Simulation summary

We ran vdW-DF-C09 on HfGeZrTiO8 in Pm and found that its hole effective mass mh* harmonically averaged over directions is 1.778 m0. When SnPtS2Se2 in Pm is calculated with PBE+D3(BJ) (remark: doubtful: the gap is so narrow that the bands may be inverted), the hole effective mass mh* harmonically averaged over directions is 0.295 m0. When Mg3ZnSe4 in P-43m is calculated with rev-vdW-DF2, the hole effective mass mh* harmonically averaged over directions is 0.388 m0 and the energy relative to the composition-weighted average of ZnSe and MgSe in their F-43m forms is 13.82 meV atom⁻¹. We ran r²SCAN+rVV10 on Ge2Sb4SeTe7 in Cm (remark: doubtful: the gap is so narrow that the bands may be inverted) and found that its hole effective mass mh* harmonically averaged over directions is 0.119 m0. When Ti2Si2N4SO in Cm is calculated with DFT (PBE) (remark: doubtful), the hole effective mass mh* harmonically averaged over directions is 1.253 m0. We ran DFT (PBEsol) on NaBO2 in P21/c and found that its hole effective mass mh* harmonically averaged over directions is 2.886 m0. We ran DFT (PBEsol) on Ga2AlInO6 in R3 (remark: doubtful) and found that its hole effective mass mh* harmonically averaged over directions is 1.469 m0. When FeSeS in Pmn21 is calculated with DFT (PBE), the hole effective mass mh* harmonically averaged over directions is 0.782 m0.